Crystal & Method & Remark & Result \\
\hline
amorphous Hf54Bi28Si18 oxide & r2SCAN+rVV10 & a learned potential made the glass; this method failed its lab check; its conductivities tend to be low & vibrational thermal conductivity at 600 K in the Allen–Feldman model 0.753 W/m·K \\
a-In₀.₆₁Zn₀.₃₉O₁.₃₀₅ & r2SCAN+rVV10 & a learned potential made the glass; this method failed its lab check; its conductivities tend to be low & vibrational thermal conductivity at 600 K in the Allen–Feldman model 0.877 W/m·K \\
a-Al₀.₅₂Hf₀.₃₂Si₀.₁₆O₁.₄₉N₀.₁₇ & r2SCAN+rVV10 & a learned potential made the glass; this method failed its lab check; its conductivities tend to be low & vibrational thermal conductivity at 600 K in the Allen–Feldman model 1.10 W/m·K \\
amorphous Ta50Ti22Ge20Nb8 oxide & r2SCAN+rVV10 & a learned potential made the glass; this method failed its lab check; its conductivities tend to be low & vibrational thermal conductivity at 600 K in the Allen–Feldman model 0.794 W/m·K \\
a-Se₉₁Sb₉ & r2SCAN+rVV10 & a learned potential made the glass; this method failed its lab check; its conductivities tend to be low & vibrational thermal conductivity at 600 K in the Allen–Feldman model 0.135 W/m·K \\
a-S₅₀Sb₂₇Se₁₈Ge₅ & r2SCAN+rVV10 & a learned potential made the glass; this method failed its lab check; its conductivities tend to be low & vibrational thermal conductivity at 100 K in the Allen–Feldman model 0.151 W/m·K; vibrational thermal conductivity at 150 K in the Allen–Feldman model 0.163 W/m·K; vibrational thermal conductivity at 200 K in the Allen–Feldman model 0.168 W/m·K; vibrational thermal conductivity at 250 K in the Allen–Feldman model 0.171 W/m·K; vibrational thermal conductivity at 400 K in the Allen–Feldman model 0.175 W/m·K; vibrational thermal conductivity at 500 K in the Allen–Feldman model 0.176 W/m·K \\
amorphous BaO-doped HfO₂ (15 mol% BaO) & r2SCAN+rVV10 & a learned potential made the glass; this method failed its lab check; its conductivities tend to be low & vibrational thermal conductivity at 600 K in the Allen–Feldman model 0.827 W/m·K \\
a-HfO₂-SiO₂-La₂O₃ (molar ratio 56.5:34.8:8.7) & r2SCAN+rVV10 & a learned potential made the glass; this method failed its lab check; its conductivities tend to be low & vibrational thermal conductivity at 100 K in the Allen–Feldman model 0.337 W/m·K; vibrational thermal conductivity at 150 K in the Allen–Feldman model 0.455 W/m·K; vibrational thermal conductivity at 200 K in the Allen–Feldman model 0.542 W/m·K; vibrational thermal conductivity at 250 K in the Allen–Feldman model 0.605 W/m·K; vibrational thermal conductivity at 400 K in the Allen–Feldman model 0.711 W/m·K; vibrational thermal conductivity at 500 K in the Allen–Feldman model 0.746 W/m·K \\
a-ZrO₂-TiO₂-SiO₂ (30 mol% TiO₂ and 12 mol% SiO₂, balance ZrO₂) & r2SCAN+rVV10 & a learned potential made the glass; this method failed its lab check; its conductivities tend to be low & vibrational thermal conductivity at 100 K in the Allen–Feldman model 0.468 W/m·K; vibrational thermal conductivity at 150 K in the Allen–Feldman model 0.674 W/m·K; vibrational thermal conductivity at 200 K in the Allen–Feldman model 0.824 W/m·K; vibrational thermal conductivity at 250 K in the Allen–Feldman model 0.930 W/m·K; vibrational thermal conductivity at 400 K in the Allen–Feldman model 1.10 W/m·K; vibrational thermal conductivity at 500 K in the Allen–Feldman model 1.16 W/m·K \\
a-S₃₈Sb₂₇Ge₂₁As₁₄ & r2SCAN+rVV10 & a learned potential made the glass; this method failed its lab check; its conductivities tend to be low & vibrational thermal conductivity at 100 K in the Allen–Feldman model 0.153 W/m·K; vibrational thermal conductivity at 150 K in the Allen–Feldman model 0.166 W/m·K; vibrational thermal conductivity at 200 K in the Allen–Feldman model 0.171 W/m·K; vibrational thermal conductivity at 250 K in the Allen–Feldman model 0.174 W/m·K; vibrational thermal conductivity at 400 K in the Allen–Feldman model 0.177 W/m·K; vibrational thermal conductivity at 500 K in the Allen–Feldman model 0.178 W/m·K \\
a-Se₆₈Ge₁₆As₉P₇ & r2SCAN+rVV10 & a learned potential made the glass; this method failed its lab check; its conductivities tend to be low & vibrational thermal conductivity at 600 K in the Allen–Feldman model 0.144 W/m·K \\
a-ZrO₂-SiO₂-HfO₂ (29 mol% SiO₂ and 8 mol% HfO₂, balance ZrO₂) & r2SCAN+rVV10 & a learned potential made the glass; this method failed its lab check; its conductivities tend to be low & vibrational thermal conductivity at 600 K in the Allen–Feldman model 1.03 W/m·K \\